Computed values

monoclinic Fe2MnNiB4 (No. 6), periodic 1/1 multilayer
functional: SevenNet-0 (machine-learned potential)
formation energy: -0.4 eV per atom

hexagonal Ba2Ag2BiAs (No. 187), periodic 1/1 multilayer
functional: PET-MAD-S 1.6 (machine-learned potential)
formation energy: -0.9 eV per atom

trigonal ordered ZnSe0.5Te0.5 (No. 156)
functional: Stillinger-Weber (force field)
GH: 32.72 GPa
E_VRH: 86.15 GPa
C11: 132.3 GPa
C12: 63.29 GPa
C13: 49.15 GPa
C33: 118.8 GPa

orthorhombic ordered Cs0.5Rb0.5CuS2 (No. 38), periodic 1/1 multilayer
functional: DFT-r2SCAN
me*: 0.86 m_0

tetragonal CoAgCu2 (No. 139)
functional: SevenNet-0 (machine-learned potential)
remark: not the ground state; doubtful: it relaxed to a cell whose proportions differ from the given one's by over 8%
formation energy: 0.3 eV per atom

monoclinic Sb3AlAs2P2 (No. 6), periodic 2/2 multilayer
functional: DFT-PBE
V/N: 24 Å3/atom

ferroelectric LiNbO3
functional: DFT-PBEsol
mass density: 4.684 g cm⁻³
avg. NN distance rNN: 1.915 Å
cell parameter a: 5.127 Å
average distance from Nb to its 6 nearest neighbors: 1.997 Å
experimental value: density 4.61 g/cm³, a = 5.148, c = 13.863 Å (trigonal, 298 K)

InS, nanosheet
functional: PBE0@PBE
CBM depth below vacuum: 3.9 eV

GeSb2Se4, sheet, two layers, parallel, Se over a deeper Se
functional: MS2
N(E) within ~0.2 eV of EF: 0.111 states/eV per atom

orthorhombic ordered Sc0.5Al0.25In0.25N (No. 51), periodic 2/2 multilayer
functional: DFT-PBEsol
me*: 0.55 m_0

N-phase NaNbO3
functional: HSE06@PBE
theoretical bandgap: 4.7 eV
experimental value: NaNbO3 (orthorhombic perovskite, Pbcm): band gap 3.45 eV

monoclinic Hf2NbNiSi4 (No. 6)
functional: DFT-PBE
cell parameter a: 5.113 Å
unit-cell edge length b: 3.754 Å
c-axis length: 6.615 Å
mass density: 8.231 g cm⁻³
avg. NN distance rNN: 2.473 Å
angle β between the conventional lattice vectors a and c: 99.38 degrees

WTe2, nanosheet, bilayer, 180° twist, Te above a hollow site
functional: TPSS
CBM depth below vacuum: 3.6 eV

monoclinic BaNiPdAs2 (No. 10), periodic 2/2 multilayer
functional: DFT-PBE
N(E) within ~0.4 eV of EF: 0.676 states/eV per atom

ZrS2, nanosheet, bilayer, one layer rotated by 180°, S directly above S
functional: optB88-vdW
theoretical bandgap: 1.1 eV

In2GaSe4, sheet, two layers, parallel, Se over In
functional: DFT (LDA)
remark: doubtful
workfunction: 4.5 eV